Calculated properties

(110) zinc-blende boron monophosphide surface, t<sub>film</sub> = 16.0 Å / GGA-PBEsol / ionization energy 5.48 eV